Calculations on O segregated at the Σ9 (114)[1-10] symmetric tilt grain boundary in fcc Cu (one solute per 1.08 nm² of boundary area) with RPBE (remark: only its sign in r2SCAN was checked against measurements) yield a solute-induced change in the work of separation per solute atom in the Rice-Wang model, solute staying where cleavage leaves it (negative = embrittling) of -1.35 eV.

With PBEsol, we obtain for substitutional Cl on the Si site at the Σ3 (112)[1-10] symmetric tilt grain boundary in CoSi2 (fluorite structure) (one solute per 1.04 nm² of boundary area) (remark: not checked against measurements; the fracture surfaces are metastable) a ΔW_sep per solute atom (Rice-Wang), solute at the most stable site of either fracture surface, negative for embrittlement of -3.14 eV.

Calculations on W substituting for Ir at the Σ5 (310)[001] symmetric tilt grain boundary in IrAl with the CsCl structure (one solute per 0.85 nm² of boundary area) with RPBE (remark: not checked against measurements) yield a ΔW_sep per solute atom (Rice-Wang), solute at the most stable site of either fracture surface, negative for embrittlement of 0.55 eV.

With PBEsol, we obtain for C impurity at the Σ5 (210)[001] symmetric tilt grain boundary in face-centered cubic Rh (one solute per 0.81 nm² of boundary area) (remark: only its sign in r2SCAN was checked against measurements) a ΔW_sep per solute atom (Rice-Wang), solute at the most stable site of either fracture surface, negative for embrittlement of -0.22 eV.

Calculations on Cl substituting for Al at the metastable form of the coincidence interface of Al3Sc(111) with N-terminated wurtzite AlN(000-1) (one solute atom per 1.16 nm², matched at 4:13 surface cells, rotated by 13.9°, AlN strained by 3.2% and 3.2%) with RPBE (remark: the same calculation in r2SCAN missed its lab check; an idealized interface, with no sites tried inside the AlN; the clean interface may be only metastable; the fracture surfaces are metastable; the conductor would break within itself first; includes a transfer of charge that parted faces wouldn't have) yield a Rice-Wang ΔW_sep per solute, solute retained on the cleaved AlN surface (< 0 embrittling) of 0.09 eV.

Calculations on Sn at the Cu/TiN coincidence phase boundary with (111) planes facing each other and Ti-terminated TiN (area per solute 0.66 nm², supercell with 4:3 surface cells, rotation angle 30°, in-plane strains in TiN of -2.4% and -2.4%) with r2SCAN (remark: this method missed its lab check; an idealized interface, with no sites tried inside the TiN; the conductor would break within itself first) yield a Rice-Wang ΔW_sep per solute, solute retained on the cleaved TiN surface (< 0 embrittling) of -1.08 eV and a change in interfacial work of separation ΔW_sep per area, solute on the TiN side after fracture of -0.26 J/m².

Calculations on Re at the Σ3 (111)[1-10] symmetric tilt grain boundary in bcc Mo (one solute atom per 0.69 nm²) with PBEsol (remark: only its sign in r2SCAN was checked against measurements) yield a ΔW_sep per solute atom (Rice-Wang), solute at the most stable site of either fracture surface, negative for embrittlement of 0.23 eV.

With RPBE, we obtain for hcp Ru Σ7 (21-30)[0001] symmetrical tilt grain boundary with W impurity (one solute per 0.61 nm² of boundary area) (remark: only its sign in r2SCAN was checked against measurements; the host has moments that may be an artifact) a solute-induced change in the work of separation per solute atom in the Rice-Wang model, solute staying where cleavage leaves it (negative = embrittling) of 0.46 eV.

Calculations on interstitial O at the Si-terminated NiSi2(111) ∥ Ta-terminated WC-prototype TaN(0001) coincidence interface (area per solute 0.88 nm², supercell with 7:12 surface cells, rotation angle 10.9°, in-plane strains in TaN of -1% and -1%) with PBEsol (remark: the same calculation in r2SCAN missed its lab check; an idealized interface, with no sites tried inside the TaN; the conductor would break within itself first) yield a Rice-Wang ΔW_sep per solute, solute retained on the cleaved NiSi2 surface (< 0 embrittling) of 0.68 eV.

Calculations on Cl substituting for Al at the coincidence interface of NiAl(110) with Si-terminated 3C-SiC(111) (A = 1.16 nm² per solute, coincidence lattice of 10:14 surface meshes, azimuthal rotation 10.9°, SiC strained by 1.4% and -0.6%) with r2SCAN (remark: this method missed its lab check; an idealized interface, with no sites tried inside the SiC; includes a transfer of charge that parted faces wouldn't have) yield a Rice-Wang ΔW_sep per solute, solute retained on the cleaved SiC surface (< 0 embrittling) of -2.13 eV and a change in interfacial work of separation ΔW_sep per area, solute on the SiC side after fracture of -0.29 J/m².

With r2SCAN, we obtain for sulfur substituted for silicon at the Σ11 (113)[1-10] symmetrical tilt grain boundary in fluorite-structured NiSi2 (one solute per 0.72 nm² of boundary area) (remark: not checked against measurements) a ΔW_sep per solute atom (Rice-Wang), solute at the most stable site of either fracture surface, negative for embrittlement of -0.67 eV, a change in the Griffith work of interfacial separation due to the solute (most stable site on either fracture surface) of -0.15 J/m² and a segregation energy at the free surface for the solute in its preferred site on either fracture surface, zero at a substitutional site in bulk NiSi2 (negative = segregates) of -2.34 eV.

Calculations on the (101) twin boundary of MnP-structure NiSi doped with H on an interstitial site (one solute per 1.01 nm² of boundary area) with PBEsol (remark: not checked against measurements; the fracture surfaces are metastable) yield a ΔW_sep per solute atom (Rice-Wang), solute at the most stable site of either fracture surface, negative for embrittlement of -0.60 eV.

With RPBE, we obtain for Cl-for-Si substitution at the (103)[010] symmetric tilt grain boundary in MoSi2 with the C11b structure (one solute per 0.99 nm² of boundary area) (remark: not checked against measurements) a solute-induced change in the work of separation per solute atom in the Rice-Wang model, solute staying where cleavage leaves it (negative = embrittling) of -3.46 eV.

With RPBE, we obtain for Ti at the Cu(111)/β-Si3N4(0001) coincidence interface (area per solute 0.50 nm², supercell with 9:1 surface cells, rotation angle 0°, in-plane strains in Si3N4 of -0.3% and -0.3%) (remark: the same calculation in r2SCAN missed its lab check; an idealized interface, with no sites tried inside the Si3N4; the conductor would break within itself first; the fracture surfaces are metastable) a Rice-Wang change in cleavage work per impurity atom (negative when embrittling), impurity left on the Cu side of the cleaved interface of 0.87 eV.

Calculations on sulfur at the coincidence-lattice interface of iridium (111) with the oxygen-terminated (0001) face of α-quartz SiO2 (area per solute 0.83 nm², supercell with 13:4 surface cells, rotation angle 13.9°, in-plane strains in SiO2 of -0.4% and -0.4%) with RPBE (remark: the same calculation in r2SCAN missed its lab check; an idealized interface, with no sites tried inside the SiO2; the partner has distorted; the fracture surfaces are metastable; the bare oxygen-rich face may have a lower form) yield a Rice-Wang change in cleavage work per impurity atom (negative when embrittling), impurity left on the Ir side of the cleaved interface of -2.12 eV.

Calculations on the interfacial C interstitial in the coincidence cell of tetragonal MoSi2(110) on N-terminated WC-type TaN(0001) (area per solute 0.71 nm², supercell with 4:9 surface cells, rotation angle 0.1°, in-plane strains in TaN of 2.8% and 2.5%) with r2SCAN (remark: this method missed its lab check; an idealized interface, with no sites tried inside the TaN; the fracture surfaces are metastable; the host has moments that may be an artifact) yield a Rice-Wang ΔW_sep per solute, solute retained on the cleaved TaN surface (< 0 embrittling) of 1.10 eV and a change in interfacial work of separation ΔW_sep per area, solute on the TaN side after fracture of 0.25 J/m².